Simulation summary

r²SCAN gives Sn substituting for Sb (site 2 of 2) in BaAgSb [P-6m2] (1 in 12) a substitution energy of 1.12 eV.
rev-vdW-DF2 gives As5P [Aem2] a lattice constant a of 13.19 Å, a lattice constant b of 3.686 Å and a lattice constant c of 10.96 Å.
r²SCAN predicts that HgSbTeI [Cm] has a formation energy of -0.29 eV per atom.
PET-OMat-S (machine-learned potential) predicts that Sn replacing Ge in V₇Ge [No. 200] (1 of 4 replaced) has a substitution energy of 1.17 eV.
BEEF-vdW gives a neutral Sb vacancy (site 6 of 7) in Al₆InSb₇ [No. 160] (cell size N_atoms = 42) a calculated gap between filled and empty levels of 0.000 eV.
r2SCAN+D3(BJ) gives Bi replacing Te in Ga₃InTeSe₃ [No. 156] (1 of 4 replaced) a substitution energy of 1.51 eV.
GGA-PBEsol predicts that SnHf₂Ca₃N₆ [No. 12] has a longitudinal speed of sound in a polycrystal of 6.691 km/s, a transverse speed of sound in a polycrystal of 4.018 km/s and an elastic Debye temperature of 564.8 K.
HISS predicts that Cs2PdTe2 [Pbam] has a hole mass (harmonic mean over directions) of 1.739 m_e, a shear modulus (Hill average) of 6.15 GPa, a Young's modulus (Hill average) of 16.93 GPa, a Poisson's ratio (Hill average) of 0.376, a longitudinal speed of sound in a polycrystal of 2.379 km/s and a transverse speed of sound in a polycrystal of 1.061 km/s.
optPBE-vdW gives Ti₄SiC₂Sb(112̄0) [No. 187] (slab thickness = 6.2 Å) (remark: doubtful: it includes the strain energy of another functional's geometry) a surface energy of 1.96 J/m².
vdW-DF3-opt1 predicts that Sb replacing W (site 2 of 3) in W₃V₂N₅ [No. 8] (1 of 9 replaced) has a density of states within about 0.4 eV of the Fermi level of 0.273 states/eV per atom.
vdW-DF-C09 gives Y₅Si₃ [No. 140] a density of states within about 0.4 eV of the Fermi level of 1.103 states/eV per atom.
r²SCAN gives a (100)-oriented film of Ni₂PtTi₂ (about 10 Å thick, orientation given in the ordered crystal's axes, with cobalt in place of the outermost nickel) a density of states within about 0.2 eV of the Fermi level of 0.910 states/eV per atom.
AM05 gives ZrZnCu₂Se₄ [No. 121] a volume of 22.5 Å³ per atom.
r²SCAN predicts that Ti2MoMn3 [P4/mmm] has a calculated band gap of 0.00 eV.
DFT-LDA predicts that CeMg [No. 221] has a calculated band gap of 0.00 eV. In experiments on it, the band gap is 0 eV (CsCl type, a metal, no gap).
GGA-PBEsol gives the (101) surface of δ′-Ti2N [I41/amd] (3.7 Å film) a work function of 2.93 eV.